Computed values

1. C$_{18}$H$_{12}$N$_{2}$O$_{2}$ in P$\bar{1}$: rVV10 formation enthalpy -0.19 eV per atom
2. Cu3Al2Sn in Amm2: DFT (r2SCAN) formation enthalpy 0.03 eV per atom